Task: estimate the transition-state theory on optB88-vdW//r²SCAN+rVV10 result for the reaction HfCl4 → HfCl3* + Cl* at a full inhibitor layer of butanethiol (bound by BuSH → C4H9S* + ½ H2; 6.1 per nm²), less one molecule per cell, on W (110), bare (1.48 nm² cell, gas at 10 Pa) (remark: not checked against measurements; from a constrained structure, not a true saddle; the inhibitors move aside, over an unknown barrier; the product can fall back, so it assumes a further step that takes 1 s; the reference layer relaxed to a lower form; the top may be a constrained point on the way into the layer; the top of the way in, as none of the reaction's own was located; with estimated vibrations).
Answer: log10 of the net rate per site in s⁻¹, ignoring competing reactions (150 °C) -7.2, log10 of the net rate per site in s⁻¹, ignoring competing reactions (250 °C) -7.8 and log10 of the net rate per site in s⁻¹, ignoring competing reactions (350 °C) -8.8

Task: estimate the transition-state theory on rev-vdW-DF2//r²SCAN+rVV10 result for MoO2Cl2 adsorbed on a full inhibitor layer of iodoethane (bound by EtI → C2H5* + I*; 1.7 per nm²), less one molecule per cell, on bare TiN(100) (1.78 nm² cell) (remark: not checked against measurements; its electronic state is in doubt; the inhibitors move aside, over an unknown barrier; with estimated vibrations).
Answer: Arrhenius activation energy of molecular desorption (400 °C) 3.80 eV, log10 of the rate constant of molecular desorption in s⁻¹ (250 °C) -17.5, log10 of the rate constant of molecular desorption in s⁻¹ (400 °C) -9.3 and log10 of the rate constant of molecular desorption in s⁻¹ (550 °C) -4.1

Q: What does transition-state theory on ωB97M-V//r²SCAN+rVV10 give for bis(1-dimethylamino-2-propoxo)nickel adsorbed on a full inhibitor layer of (dimethylamino)trimethylsilane (bound by SiMe3(NMe2) + H* → SiC3H9* + C2H7N; 2.8 per nm²) on amorphous SiO2 with 4.1 OH per nm² (1.45 nm² cell) (remark: not checked against measurements; crowded by its periodic images; one patch of a glass that a learned potential made; the slab has a lower form; with estimated vibrations)?
A: The log10 of the rate constant of molecular desorption in s⁻¹ (150 °C) is 12.0.

Task: estimate the rev-vdW-DF2//r²SCAN+rVV10 result for the reaction O-H* + HfCpCl3 → O-HfCl3* + CpH (HfCpCl3 = trichloro(cyclopentadienyl)hafnium) at a full inhibitor layer of acetic acid (bound by AcOH + OH* → C2H3O2* + H2O; 6.7 per nm²), less one molecule per cell, on non-crystalline HfO2 with 6.7 surface OH groups per square nanometer (1.19 nm² cell) (remark: not checked against measurements; a surface atom is drawn up, over an unknown barrier; one patch of a glass that a learned potential made).
Answer: reaction energy (from the separated reactants to the adsorbed products) -0.41 eV and reaction energy (from the separated reactants to the separated products) -0.05 eV

Q: What does transition-state theory on r²SCAN+rVV10 give for the reaction Ru(tmm)(CO)3 → Ru(tmm)(CO)2* + CO* (Ru(tmm)(CO)3 = tricarbonyl(trimethylenemethane)ruthenium) at a full inhibitor layer of methanethiol (bound by MeSH → CH3S* + ½ H2; 6.1 per nm²), less one molecule per cell, on Cu (111), bare (1.48 nm² cell, gas at 10 Pa) (remark: not checked against measurements; a spectator ligand has slipped on or left its metal; an unconfirmed saddle; the inhibitors move aside, over an unknown barrier; the top may be a constrained point on the way into the layer; with estimated vibrations)?
A: The log10 of the prefactor of the reaction from the adsorbed state in s⁻¹ (250 °C) is 12.6 and the log10 of the rate constant of the reaction from the adsorbed state in s⁻¹ (250 °C) is -2.9.

Task: estimate the transition-state theory on optB88-vdW//r²SCAN+rVV10 result for bis(cyclopentadienyl)dimethylhafnium adsorbed on a full inhibitor layer of butanal (bound by butanal → C4H7O* + ½ H2; 3.8 per nm²), less one molecule per cell, on Ru (0001), bare (1.57 nm² cell, gas at 10 Pa) (remark: not checked against measurements; the inhibitors move aside, over an unknown barrier; with estimated vibrations).
Answer: log10 of the equilibrium fractional coverage by the intact molecule, ignoring reactions (250 °C) -4.5